Simulation summary

hexagonal delafossite ScCuO2, -2% biaxial strain in the (0001) plane / PBEsol / conduction-band effective mass 1.06 m_e
rhombohedral Ga5PAs4 in No. 160 / PBEsol / conduction-band effective mass 0.04 m_e
monoclinic Ir2LiNaO4 in No. 10, +2.4% biaxial strain in the (010) plane / PBE (remark: doubtful) / conduction-band effective mass 1.04 m_e
cubic TaTl3Se4 in No. 217 / WC / conduction-band effective mass 0.98 m_e
pseudocubic In2CdSe4, +0.5% biaxial strain in the (001) plane / r2SCAN / conduction-band effective mass 0.15 m_e; vs lab value: unstrained In2CdSe4 (α, P-42m): electron mass 0.15 m_e (300 K, thermoelectric power)
Y2O2Te in I4/mmm / revPBE / conduction-band effective mass 1.90 m_e
monoclinic CuP2 in No. 14 / LDA / conduction-band effective mass 0.65 m_e
ScInN2 in R-3m / BLYP / conduction-band effective mass 0.74 m_e
Al2AsSb in R3m / rSCAN / conduction-band effective mass 0.12 m_e
orthorhombic Ti2PbSrO6 in No. 25 / PBE (remark: doubtful) / conduction-band effective mass 0.93 m_e
rhombohedral Cu3K3As2 in No. 166, +3% biaxial strain in the (0001) plane, other dimensions held / r2SCAN / conduction-band effective mass 0.45 m_e
cubic Ba2BiTaO6 in Fm-3m / r2SCAN / conduction-band effective mass 0.77 m_e